First-principles data

equilibrium in water between reactants [VO₂(H₂O)₄]⁺ + H₂O₂ and products [VO(O₂)(H₂O)₄]⁺ + H₂O, ligand, in any protonation state: peroxide | r2SCAN-D4/SMD//B3LYP-D4 with 12 explicit outer waters (remark: not checked against measurements, and ωB97M-V/SMD's mean absolute error on binding constants is 1.8 log units) | log10(Keq) at T = 25 °C: 8.3
conversion of [MoO₂(OH)₂(H₂O)] to [MoO₂(C₃H₅O₃)(OH)(H₂O)] in water with uptake of C₃H₆O₃ and release of H₂O, ligand, in any protonation state: L-lactate | PBE0-D3(BJ)/SMD//B3LYP-D4 with 12 explicit outer waters (remark: not checked against measurements, and ωB97M-V/SMD's mean absolute error on binding constants is 1.8 log units) | log10(Keq) at T = 25 °C: 4.9
addition of H⁺ and Cl⁻ to neutral [TeCl₂(OH)₂(H₂O)] in water to form [TeCl₃(OH)(H₂O)] with elimination of H₂O | PBE0-D3(BJ)/SMD//B3LYP-D4 with 12 explicit outer waters (remark: not checked against measurements, and ωB97M-V/SMD's mean absolute error on binding constants is 1.8 log units) | log10(Keq) at T = 25 °C: -2.3
the aqueous equilibrium [Hf(OH)6]²⁻ + H4SiO4 ⇌ [Hf(H3SiO4)(OH)5]²⁻ + H2O, ligand, in any protonation state: silicate | ωB97M-V/SMD//B3LYP-D4 with no outer waters (remark: not checked against measurements, and ωB97M-V/SMD's mean absolute error on binding constants is 8.1 log units) | log10(Keq) at T = 25 °C: 8.5 | ΔrG° at 25 °C: -48.7 kJ mol⁻¹
addition of H⁺ and Cl⁻ to neutral [TaCl(OH)₄(H₂O)] in water to form [TaCl₂(OH)₃(H₂O)] with elimination of H₂O | LC-ωPBE-D3(BJ)/SMD//B3LYP-D4 with no outer waters and a literature proton hydration energy (remark: not checked against measurements, and ωB97M-V/SMD's mean absolute error on binding constants is 8.1 log units) | log10(Keq) at T = 25 °C: 5.8
reaction of [Hf(OH)₄(H₂O)₂] with C₁₀H₁₆N₂O₈ in water to give [Hf(C₁₀H₁₂N₂O₈)(H₂O)₂] and 4 H₂O, ligand, in any protonation state: ethylenediaminetetraacetate | ωB97M-V/SMD//B3LYP-D4 with no outer waters (remark: not checked against measurements, and ωB97M-V/SMD's mean absolute error on binding constants is 8.1 log units) | log10(Keq) at T = 25 °C: 36.5 | ΔrG° at 25 °C: -208.3 kJ mol⁻¹
the aqueous equilibrium [WO3(OH)]⁻ + C3H4O4 ⇌ [WO2(C3H2O4)(OH)(H2O)]⁻, ligand, in any protonation state: malonate | ωB97M-V/SMD//B3LYP-D4 with 12 explicit outer waters plus a DLPNO-CCSD(T) correction found without them (remark: not checked against measurements, and ωB97M-V/SMD's mean absolute error on binding constants is 1.8 log units) | log10(Keq) at T = 25 °C: 5.8
the aqueous equilibrium [Ge(C2H3O2)(OH)3(H2O)] + C2H4O2 ⇌ [Ge(C2H3O2)(C2H4O2)(OH)3] + H2O, ligand, in any protonation state: acetate | PBE0-D3(BJ)/SMD//B3LYP-D4 with 12 explicit outer waters (remark: not checked against measurements, and ωB97M-V/SMD's mean absolute error on binding constants is 1.8 log units) | log10(Keq) at T = 25 °C: -2.8
conversion of [WO₂F(OH)(H₂O)₂] to [WO₂F₂(H₂O)₂] in water with uptake of HF and release of H₂O | ωB97M-V/SMD//B3LYP-D4 with 12 explicit outer waters (remark: not checked against measurements, and ωB97M-V/SMD's mean absolute error on binding constants is 1.8 log units) | log10(Keq) at T = 25 °C: 4.1 | ΔrG° at 25 °C: -23.6 kJ mol⁻¹
ligand exchange [Hf(OH)₆]²⁻ + C₆H₈O₇ → [Hf(C₆H₅O₇)(OH)₃]²⁻ + 3 H₂O in water, ligand, in any protonation state: citrate | r2SCAN-D4/SMD//B3LYP-D4 with 12 explicit outer waters (remark: not checked against measurements, and ωB97M-V/SMD's mean absolute error on binding constants is 1.8 log units; a structure keeps a stray imaginary mode) | log10(Keq) at T = 25 °C: 18.0
[WO(O₂)₂(OH)(H₂O)]⁻ + H₂O₂ = [WO(HO₂)(O₂)₂(H₂O)]⁻ + H₂O (aqueous), ligand, in any protonation state: peroxide | ωB97M-V/SMD//B3LYP-D4 with 12 explicit outer waters (remark: not checked against measurements, and ωB97M-V/SMD's mean absolute error on binding constants is 1.8 log units) | log10(Keq) at T = 25 °C: -1.9 | ΔrG° at 25 °C: 10.7 kJ mol⁻¹
addition of H⁺ and Cl⁻ to neutral [WO₂Cl(OH)(H₂O)₂] in water to form [WO₂Cl₂(H₂O)₂] with elimination of H₂O | ωB97M-V/SMD//B3LYP-D4 with 12 explicit outer waters plus a DLPNO-CCSD(T) correction found without them (remark: not checked against measurements, and ωB97M-V/SMD's mean absolute error on binding constants is 1.8 log units) | log10(Keq) at T = 25 °C: -4.9
[MoO₃(C₂H₄NO₂)(H₂O)]⁻ + C₂H₅NO₂ = [MoO₃(C₂H₄NO₂)(C₂H₅NO₂)]⁻ + H₂O (aqueous), ligand, in any protonation state: glycinate | ωB97M-V/C-PCM//B3LYP-D4 with no outer waters (remark: not checked against measurements, and ωB97M-V/SMD's mean absolute error on binding constants is 8.1 log units) | log10(Keq) at T = 25 °C: 3.4
conversion of [B(OH)₃] to [B(C₂O₄)(OH)(H₂O)] in water with uptake of C₂H₂O₄ and release of H₂O, ligand, in any protonation state: oxalate | ωB97M-V/SMD//B3LYP-D4 with no outer waters (remark: not checked against measurements, and ωB97M-V/SMD's mean absolute error on binding constants is 8.1 log units) | log10(Keq) at T = 25 °C: -4.7 | ΔrG° at 25 °C: 26.7 kJ mol⁻¹
reaction [Zr(OH)₄(H₂O)₂] + C₂F₃O₂⁻ + H⁺ ⇌ [Zr(C₂F₃O₂)(OH)₃(H₂O)₂] + H₂O in aqueous solution, ligand, in any protonation state: trifluoroacetate | ωB97M-V/C-PCM//B3LYP-D4 with no outer waters and a literature proton hydration energy (remark: not checked against measurements, and ωB97M-V/SMD's mean absolute error on binding constants is 8.1 log units) | log10(Keq) at T = 25 °C: 6.1
aqueous equilibrium [NbO(OH)4(H2O)]⁻ + C3H4O4 ⇌ [NbO(C3H2O4)(OH)2(H2O)]⁻ + 2 H2O, ligand, in any protonation state: malonate | ωB97M-V/SMD//B3LYP-D4 with 12 explicit outer waters plus a DLPNO-CCSD(T) correction found without them (remark: not checked against measurements, and ωB97M-V/SMD's mean absolute error on binding constants is 1.8 log units) | log10(Keq) at T = 25 °C: 11.0
addition of H⁺ and Cl⁻ to neutral [PtCl₃(OH)(H₂O)₂] in water to form [PtCl₄(H₂O)₂] with elimination of H₂O | ωB97M-V/SMD//B3LYP-D4 with 12 explicit outer waters plus a DLPNO-CCSD(T) correction found without them (remark: not checked against measurements, and ωB97M-V/SMD's mean absolute error on binding constants is 1.8 log units) | log10(Keq) at T = 25 °C: 6.0
conversion of [Sb(OH)₄]⁻ to [SbCl(OH)₃]⁻ in water that consumes one Cl⁻ and one H⁺ and releases one H₂O | PBE0-D3(BJ)/SMD//B3LYP-D4 with 12 explicit outer waters (remark: not checked against measurements, and ωB97M-V/SMD's mean absolute error on binding constants is 1.8 log units) | log10(Keq) at T = 25 °C: 9.3
aqueous equilibrium [NbO(O2)2(H2O)2]⁻ + H2O2 ⇌ [Nb(O2)3(H2O)]⁻ + 2 H2O, ligand, in any protonation state: peroxide | ωB97M-V/C-PCM//B3LYP-D4 with no outer waters (remark: not checked against measurements, and ωB97M-V/SMD's mean absolute error on binding constants is 8.1 log units) | log10(Keq) at T = 25 °C: 4.6
reaction [NbO(OH)₃(H₂O)₂] + HSO₄⁻ + H⁺ ⇌ [Nb(SO₄)(OH)₃(H₂O)₂] + H₂O in aqueous solution, ligand, in any protonation state: sulfate | PBE0-D3(BJ)/SMD//B3LYP-D4 with 12 explicit outer waters (remark: not checked against measurements, and ωB97M-V/SMD's mean absolute error on binding constants is 1.8 log units) | log10(Keq) at T = 25 °C: 4.7
formation of [Sb(C₂H₆O₇P₂)(OH)(H₂O)₂] from [Sb(OH)₃] and C₂H₈O₇P₂ in aqueous solution, ligand, in any protonation state: 1-hydroxyethane-1,1-diphosphonate | PBE0-D3(BJ)/SMD//B3LYP-D4 with 12 explicit outer waters (remark: not checked against measurements, and ωB97M-V/SMD's mean absolute error on binding constants is 1.8 log units) | log10(Keq) at T = 25 °C: 3.9
reaction [Zr(OH)₄(H₂O)₂] + HCO₃⁻ + H⁺ ⇌ [Zr(CO₃)(OH)₂(H₂O)₃] + H₂O in aqueous solution, ligand, in any protonation state: carbonate | r2SCAN-D4/SMD//B3LYP-D4 with 12 explicit outer waters (remark: not checked against measurements, and ωB97M-V/SMD's mean absolute error on binding constants is 1.8 log units) | log10(Keq) at T = 25 °C: 10.8
the aqueous equilibrium [NbO(OH)3(H2O)2] + H2O2 ⇌ [NbO(O2)(OH)(H2O)3] + H2O, ligand, in any protonation state: peroxide | ωB97M-V/SMD//B3LYP-D4 with 12 explicit outer waters (remark: not checked against measurements, and ωB97M-V/SMD's mean absolute error on binding constants is 1.8 log units) | log10(Keq) at T = 25 °C: 7.1 | ΔrG° at 25 °C: -40.8 kJ mol⁻¹
exchange equilibrium [SnF₅(OH)]^2- + HF <=> [SnF₆]^2- + H₂O in aqueous medium | r2SCAN-D4/SMD//B3LYP-D4 with no outer waters (remark: not checked against measurements, and ωB97M-V/SMD's mean absolute error on binding constants is 8.1 log units) | log10(Keq) at T = 25 °C: 8.1